*IrO3 → *IrO2 + *O over Ir(211) | rev-vdW-DF2 | stretched Ir-O bond length in the TS geometry (bond breaking) 2.78 angstrom | magnitude of the imaginary vibrational wavenumber at the saddle point, slab kept rigid 90 cm⁻¹ | q_ads(TS), net Bader charge -1.31 e | ΔZPE‡ (forward) -0.02 eV
reaction Ir(acac)2* + H* → Ir(acac)* + Hacac* on Al/Ir-terminated IrAl(110), Hacac: acetylacetone (enol), acac: acetylacetonate | rev-vdW-DF2 (remark: the barrier may be far too high, as the path may not begin at the reactant's lowest pose; DFT didn't follow the whole path) | stretched Ir-O bond length in the TS geometry (bond breaking) 2.06 angstrom | d_TS(O-H), forming bond 2.43 angstrom | magnitude of the imaginary vibrational wavenumber at the saddle point, slab kept rigid 155 cm⁻¹ | q_ads(TS), net Bader charge -1.71 e | ΔZPE‡ (forward) 0.00 eV
reaction Ir(acac)* + H* → Ir* + Hacac* on Si-terminated IrSi(011) (axes b < a < c), Hacac: acetylacetone (enol), acac: acetylacetonate | rev-vdW-DF2 | stretched Ir-O bond length in the TS geometry (bond breaking) 3.34 angstrom | d_TS(O-H), forming bond 1.30 angstrom | magnitude of the imaginary vibrational wavenumber at the saddle point, slab kept rigid 1103 cm⁻¹ | q_ads(TS), net Bader charge -1.29 e | ΔZPE‡ (forward) -0.10 eV